Simulation summary

Formula  Symmetry  Theory  Remark  Energy of mixing from Sn2O3 and Ge2O3 in the R-3 structure [meV/atom]
Ge3O6Sn  #146  HSE  doubtful: it includes the strain energy of another functional's geometry  66.43